MgScPt [Pnma] was studied in LDA (remark: doubtful: it includes the strain energy of another functional's geometry), where its formation energy per atom equals -0.89 eV/atom.

barium hexafluorozirconate [#67] was studied in revTPSS (remark: doubtful: it includes the strain energy of another functional's geometry), where its formation energy per atom equals -3.84 eV/atom.

Pd₆InSb [#187] was studied in LDA (remark: doubtful: it includes the strain energy of another functional's geometry), where its formation energy per atom equals -0.43 eV/atom.

Within PBEsol, C40 TaGe2 [P6422] is found to have a formation energy per atom of -0.32 eV/atom.

NbRu₅Al₄ [#123] was studied in SG4 (remark: doubtful: it includes the strain energy of another functional's geometry), where its formation energy per atom equals -0.59 eV/atom.

KLiRhF6 [P312] was studied in SevenNet-0 (machine-learned potential), where its formation energy per atom equals -2.19 eV/atom.

K₄ZnP₂ [#166] was studied in rSCAN (remark: doubtful: it includes the strain energy of another functional's geometry), where its formation energy per atom equals -0.51 eV/atom.

Gd2CoAl4Ge2 [I4/mmm] was studied in PBEsol, where its formation energy per atom equals -0.70 eV/atom.

Within MACE-MPA-0 (machine-learned potential), LaScPd₂ [#123] is found to have a formation energy per atom of -0.81 eV/atom.

In7GaAs6Sb2 [Pm] was studied in PET-OMat-S (machine-learned potential), where its formation energy per atom equals -0.20 eV/atom.

HfTaPt₂Si₂ [#31] was studied in LDA, where its formation energy per atom equals -0.98 eV/atom.

Within LDA, La₃As₂S [#71] (remark: doubtful: it includes the strain energy of another functional's geometry) is found to have a formation energy per atom of -1.81 eV/atom.